- slab model of the orthorhombic Pca21 ZrO2 (010) surface (free-standing, 6 cation layers), polar axis c, 2×1 cell, bare: r2SCAN+rVV10 (remark: not checked against measurements; the k-mesh can miss a band edge) ionisation energy (mean of both faces) 7.99 eV, electron affinity (mean of both faces) 3.94 eV, calculated band gap (counting any surface states) 4.05 eV